First-principles data

compound, symmetry, method, magnetization M [μB per atom]
K4AgSnBi2, Pma2, r2SCAN+rVV10, 0.00
tungsten telluride (WTe₂), "P6₃/mmc, hexagonal", HSE06+D3, 0.00
RbPt2B2, C2/m, r2SCAN, 0.00
Yb-Y-Sn compound YbYSn₄, "Amm2, orthorhombic", r2SCAN, 0.00